DFT results

According to HSE06, the point defect Ga_Si in β-silicon nitride in P63/m, no. 176 (charge 0, spin 1/2, about Cs symmetry, nucleus: Si with 4 N at 1.73 to 1.74 Å, 3.35 Å from the atom with the most spin, mean of 4 alike) (remark: the isotropic part lacks core polarization) has a weakest principal silicon-29 hyperfine coupling of 3.46 MHz, a ²⁹Si A-tensor principal component of second-largest magnitude of 4.87 MHz and a largest-magnitude principal value of the ²⁹Si hyperfine tensor of 5.03 MHz.